Simulation summary

At the DFT (PBE) level, a neutral Se monovacancy (next to 2 Bi and 1 Sb) in a sheet of BiSbSe3 (20-atom supercell, elemental reference states) shows a formation enthalpy of 1.4 eV.